Computed values

gaseous PdBr / ωB97M-V//PBE0-D3(BJ) / ground-state spin multiplicity 2
gaseous Fe(acac)2, acac: acetylacetonato / ωB97M-V//PBE0-D3(BJ) / ground-state spin multiplicity 5
gaseous TiCl(OH), name: chloro(hydroxo)titanium / ωB97M-V//ωB97X-D3(BJ) / ground-state spin multiplicity 3
gaseous GaH(PH3), name: hydrido(phosphine)gallium / ωB97M-V//ωB97X-D3(BJ) / ground-state spin multiplicity 1
gaseous BH(NMe2)⁻, anion of: (dimethylamido)hydridoboron / ωB97M-V//ωB97X-D3(BJ) (remark: the ion is at best metastable) / ground-state spin multiplicity 1
gaseous Rh(C5Me5)(CO)⁻, anion of: carbonyl(pentamethylcyclopentadienyl)rhodium / ωB97M-V//ωB97X-D3(BJ) / ground-state spin multiplicity 2
gaseous Ru(CO)2(CNMe), name: dicarbonyl(methyl isocyanide)ruthenium / ωB97M-V//ωB97X-D3(BJ) / ground-state spin multiplicity 1
gaseous Rh(SiH3)(CO)⁺, cation of: carbonyl(silyl)rhodium / ωB97M-V//ωB97X-D3(BJ) / ground-state spin multiplicity 2
gaseous RhOBr2⁻, anion of: dibromooxorhodium / ωB97M-V//ωB97X-D3(BJ) / ground-state spin multiplicity 3
gaseous IrHF, name: fluorohydridoiridium / ωB97M-V//ωB97X-D3(BJ) (remark: a ground state's spin is unsure) / ground-state spin multiplicity 2
gaseous SiCl2(NEt2)⁺, cation of: dichloro(diethylamido)silicon / ωB97M-V//ωB97X-D3(BJ) / ground-state spin multiplicity 1
gaseous InMe(OSiMe3)⁺, cation of: methyl(trimethylsiloxo)indium / ωB97M-V//ωB97X-D3(BJ) / ground-state spin multiplicity 1
gaseous NbOCl2⁻, anion of: dichlorooxoniobium / ωB97M-V//ωB97X-D3(BJ) (remark: a ground state's spin is unsure) / ground-state spin multiplicity 3
gaseous ReO2(NMe2), name: (dimethylamido)dioxorhenium / ωB97M-V//ωB97X-D3(BJ) / ground-state spin multiplicity 1
gaseous Sb(CF3)⁻, anion of: (trifluoromethyl)antimony / ωB97M-V//ωB97X-D3(BJ) / ground-state spin multiplicity 2
gaseous AsH(SiH3)⁺, rearranged, cation of: hydrido(silyl)arsenic / ωB97M-V//ωB97X-D3(BJ) / ground-state spin multiplicity 1